DFT results

compound, space group, system, method, remark, surface energy γ [J m-2]
Co3V, #166, "(0001)-oriented surface, thickness t = 19.9 Å", PET-OMat-S (machine-learned potential), -, 2.48
Pt4Ru5, #139, "(110)-oriented surface, thickness t = 11.5 Å", DFT (r2SCAN), -, 2.32
Zn3Cd3S4Se2, #5, "(100)-oriented surface, thickness t = 12.1 Å", rev-vdW-DF2, doubtful: it includes the strain energy of another functional's geometry, 0.46
GaV2C MAX phase, -, "(11-20)-oriented surface, thickness t = 5.8 Å", PET-OMat-S (machine-learned potential), -, 2.60
Rh5RuY6, #65, "(010)-oriented surface, thickness t = 7.2 Å", PET-OMat-S (machine-learned potential), -, 1.24
Ga2Au2Ba, #139, "(100)-oriented surface, thickness t = 4.5 Å", hybrid DFT (HSE06), doubtful: it includes the strain energy of another functional's geometry, 0.76
ordered Cd0.5Zn0.5S, #26, "(010)-oriented surface, thickness t = 6.9 Å", DFT (r2SCAN), -, 0.45
CrZnLa2O6, #148, "(11-20)-oriented surface, thickness t = 11.1 Å", r²SCAN+rVV10, doubtful: it includes the strain energy of another functional's geometry, 1.22
CrCeS3, #62, "(010)-oriented surface, thickness t = 7.4 Å", PET-OMat-S (machine-learned potential), -, 0.70
Al2MgBa2As4, #12, "(010)-oriented surface, thickness t = 6.1 Å", DFT (LDA), doubtful: it includes the strain energy of another functional's geometry, 0.99
GaNiRh2Sc4, #166, "(10-10)-oriented surface, thickness t = 3.9 Å", PET-OMat-S (machine-learned potential), -, 1.35
GaCoFeSi, #216, "(110)-oriented surface, thickness t = 7.9 Å", DFT (PBEsol), -, 1.72
NiPt4Co4, #139, "(100)-oriented surface, thickness t = 7.9 Å", PBEsol+SOC, -, 2.55
Al2Ga3InN6, #157, "(10-10)-oriented surface, thickness t = 4.8 Å", DFT (r2SCAN), -, 2.23
YCuSb2, P4/nmm, "(100) surface, 10.6 Å film", DFT (r2SCAN), -, 0.81
Ta2NbWRu2, Cmmm, "(100) surface, 8.9 Å film", WC, doubtful: it includes the strain energy of another functional's geometry, 2.92
ZnRhSr2, #160, "(11-20)-oriented surface, thickness t = 8.6 Å", hybrid DFT (HSE06), doubtful: it includes the strain energy of another functional's geometry, 0.61
Ga2Ge2O7, C2/m, "(010) surface, 12.8 Å film", DFT (PBEsol), -, 0.86
Mo6WTa5, #71, "(001)-oriented surface, thickness t = 20.3 Å", hybrid DFT (HSE06), doubtful: it includes the strain energy of another functional's geometry, 3.07
HgCu2GeSe2Te2, #42, "(110)-oriented surface, thickness t = 8.9 Å", HSE12, doubtful: it includes the strain energy of another functional's geometry, 0.51
SnPdRhHf, #216, "(110)-oriented surface, thickness t = 6.9 Å", DFT (r2SCAN), -, 1.35
CuPt4, #87, "(110)-oriented surface, thickness t = 12.9 Å", DFT (LDA), doubtful: it includes the strain energy of another functional's geometry, 2.94
PtLu2, #62, "(001)-oriented surface, thickness t = 12.7 Å", DFT (r2SCAN), -, 1.20
Cu4Y3Si2, #12, "(110)-oriented surface, thickness t = 7.6 Å", r²SCAN+SOC, -, 1.71
PdS (palladium monosulfide), #194, "(11-20)-oriented surface, thickness t = 10.8 Å", BLYP, doubtful: it includes the strain energy of another functional's geometry, 0.19
AgSr5O6, #12, "(010)-oriented surface, thickness t = 10.5 Å", DFT (r2SCAN), -, 1.22
Cd3Hg2S3Se2, C2, "(100) surface, 4.7 Å film", hybrid DFT (HSE06), -, 0.38
Ni7In3, C2/m, "(010) surface, 7.6 Å film", DFT (r2SCAN), -, 1.69
ordered Hf0.5Zr0.5Cu3, #148, "(11-20)-oriented surface, thickness t = 3.7 Å", hybrid DFT (HSE06), doubtful: it includes the strain energy of another functional's geometry, 1.84
MgSrGe, #62, "(001)-oriented surface, thickness t = 4.2 Å", DFT (PBEsol), -, 0.67
HgCd2SeTe2, #36, "(010)-oriented surface, thickness t = 11.7 Å", DFT (PBEsol), -, 0.21
MoPd2, Cmcm, "(100) surface, 8.2 Å film", hybrid DFT (HSE06), doubtful: it includes the strain energy of another functional's geometry, 2.34